{"compound": "CoAuSe2", "space_group": "R-3m", "method": "r²SCAN", "stiffness coefficient c11 [GPa]": 136, "stiffness coefficient c12 [GPa]": 44.3, "stiffness coefficient c13 [GPa]": 59.4, "stiffness coefficient c33 [GPa]": 308, "stiffness coefficient c44 [GPa]": 15.9, "stiffness coefficient c14 [GPa]": 0.4}
{"compound": "Cs2Th(SH)2S2", "space_group": "P-1", "method": "r2SCAN+rVV10", "mean atoms-in-molecules (AIM) charge on Cs [e]": 0.82, "mean atoms-in-molecules (AIM) charge on Th [e]": 2.37, "mean atoms-in-molecules (AIM) charge on H [e]": -0.05, "mean atoms-in-molecules (AIM) charge on S [e]": -0.98}
{"compound": "C14H10CdN6Zn", "space_group": "Cccm", "method": "r2SCAN+rVV10", "E_hull [meV atom⁻¹]": 254, "energy of cohesion [eV/atom]": 5.03, "density [g cm⁻³]": 1.67}
{"compound": "Ca2MgBiN", "space_group": "P4/mmm", "method": "r²SCAN", "ΔE_f [eV/atom]": -1.02}
{"compound": "Li2Cu2ThSe4", "space_group": "C2/m", "method": "r²SCAN", "calculated direct band gap with SOC [eV]": 1.03}
{"compound": "Li2PrDyO2Se2", "space_group": "P4mm", "method": "r²SCAN", "ΔE(VB1–VB2) [eV]": 0.00}
{"compound": "Mg3Pt4Ga", "space_group": "I4/mmm", "method": "r²SCAN", "V_zz(Ga) [×10²¹ V/m²]": -0.63, "gallium electric field gradient (EFG) asymmetry parameter": 0.00, "Ga NQCC (absolute value) [MHz]": 2.60, "highest zero-field quadrupole resonance frequency of the Ga nuclei [MHz]": 1.30}
{"compound": "Na3Bi2NpSe6", "space_group": "C2/m", "method": "r2SCAN+rVV10", "closest Bi–Se contact distance [Å]": 2.95, "closest Np–Se contact distance [Å]": 2.95, "closest Na–Se contact distance [Å]": 2.99}
{"compound": "Bi5Se5S2", "space_group": "C2/m", "method": "r2SCAN+rVV10", "⟨V_Bader⟩(Bi) [Å^3]": 24.5, "⟨V_Bader⟩(Se) [Å^3]": 31.2, "⟨V_Bader⟩(S) [Å^3]": 28.5}
{"compound": "NaTc2Br8", "space_group": "P-1", "method": "r2SCAN+rVV10 shifted to the HSE06 gap", "calculated onset energy in excess of the band gap E_g [eV]": 0.01, "optical absorption edge at 10 μm⁻¹ (direct transitions only) [eV]": 1.20, "direct optical absorption coefficient α at λ = 589 nm [per μm]": 2.5, "ideal solar cell efficiency for a 0.5 μm thick absorber with direct absorption only [%]": 29.4}
{"compound": "BeIBr", "space_group": "Ima2", "method": "r2SCAN+rVV10", "effective mass of holes in the a direction [mₑ]": 3.1, "m*_h,∥c [mₑ]": 4.5, "hole eff. mass (b direction) [mₑ]": 7.2}
{"compound": "B6N6H10", "space_group": "C2/c", "method": "r2SCAN+rVV10", "closest N–H contact distance [Å]": 1.01, "closest B–H contact distance [Å]": 1.20, "closest B–N contact distance [Å]": 1.42}
{"compound": "Rb2AuH", "space_group": "Cmcm", "method": "r2SCAN+rVV10", "stiffness coefficient c11 [GPa]": 21.3, "stiffness coefficient c12 [GPa]": 8.9, "stiffness coefficient c13 [GPa]": 11.1, "stiffness coefficient c22 [GPa]": 30.8, "stiffness coefficient c23 [GPa]": 9.9, "stiffness coefficient c33 [GPa]": 25.5}
{"compound": "Na2CuNiF7", "space_group": "Imma", "method": "r2SCAN+U shifted to the HSE06 gap", "calculated onset energy in excess of the band gap E_g [eV]": 0.13, "optical absorption edge at 10 μm⁻¹ (direct transitions only) [eV]": 2.10, "direct optical absorption coefficient α at λ = 589 nm [per μm]": 11, "ideal solar cell efficiency for a 0.5 μm thick absorber with direct absorption only [%]": 21.2}
{"compound": "CrSiO2", "space_group": "P2/c", "method": "r2SCAN+U", "Cr 3d orbital occupancy per atom": 4.2, "Cr 3d-band center vs. E_F (occupied states) [eV]": -5.02, "Si 3p orbital occupancy per atom": 2.0, "Si 3p-band center vs. E_F (occupied states) [eV]": -4.92, "O 2p orbital occupancy per atom": 5.0, "O 2p-band center vs. E_F (occupied states) [eV]": -7.17}
{"compound": "Hf4InC2Se", "space_group": "P-6m2", "method": "r²SCAN", "ΔE_f [eV/atom]": -1.06}
{"compound": "Y2PtSe", "space_group": "Cmcm", "method": "r²SCAN", "volume per atom [Å³ per atom]": 23.4}
{"compound": "Ta5CuS", "space_group": "F-43m", "method": "r²SCAN", "volume per atom [Å³ per atom]": 16.9}
{"compound": "ErMnSi", "space_group": "Pnma", "method": "r²SCAN", "mean atoms-in-molecules (AIM) charge on Er [e]": 1.47, "mean atoms-in-molecules (AIM) charge on Mn [e]": 0.14, "mean atoms-in-molecules (AIM) charge on Si [e]": -1.62}
{"compound": "YNi2Ir3", "space_group": "P6/mmm", "method": "r²SCAN", "⟨V_Bader⟩(Y) [Å^3]": 14.3, "⟨V_Bader⟩(Ni) [Å^3]": 11.5, "⟨V_Bader⟩(Ir) [Å^3]": 18.8}
{"compound": "NaCaBeF5", "space_group": "C2/c", "method": "r²SCAN", "density of states effective mass for electrons [mₑ]": 0.62, "N_c at 300 K [cm^-3]": 1.2e+19, "ΔE to next CB [eV]": 2.14, "m_h* [mₑ]": 14, "m_dh* [mₑ]": 12, "effective density of states for holes at T = 300 K [cm^-3]": 1e+21}
{"compound": "Ag3CuF6", "space_group": "P21/c", "method": "r²SCAN", "closest Cu–F contact distance [Å]": 1.92, "closest Ag–F contact distance [Å]": 2.32}
{"compound": "Ba2ErCu3O6", "space_group": "P4/mmm", "method": "r2SCAN shifted to the HSE06 gap", "long-wavelength refractive index": 2.18, "high-frequency dielectric constant": 4.75, "n at 589 nm": 2.30, "optical anisotropy Δn in the long-wavelength limit": 0.329, "birefringence Δn at 589 nm": 0.436, "optical absorption edge at 1 μm⁻¹ (direct transitions only) [eV]": 3.09}
{"compound": "WMo3Te2Se6", "space_group": "P3m1", "method": "r2SCAN+rVV10", "ΔE(VB1–VB2) [eV]": 1.09}